First-principles data

pristine (110) facet of Ta, ordered monolayer of the carboxylic acid C13H10O2 (R-COOH → RCOO* + ½ H2, R = biphenyl-4-yl), packing density 3.72 molecules/nm², 2 per supercell by r2SCAN+rVV10 on rev-vdW-DF2 geometries (remark: this kind of calculation missed its lab check; such changes were mostly too negative; a carboxylate has bent over, and binds through its carbon too) → work function change upon coating -1.42 eV
amorphous AlOF, ligand transfer F* + B(CH3)3 → CH3* + BF(CH3)2, which hands CH3 to a top Al atom (originally bonded to 4 F and 2 O), 1.39 nm² slab cell by ωB97M-V//r2SCAN+rVV10 (remark: not checked against measurements; includes a rearrangement after desorption; one site of one small amorphous model; the starting site has a lower form) → desorption energy (E_des) of the gas-phase product -0.19 eV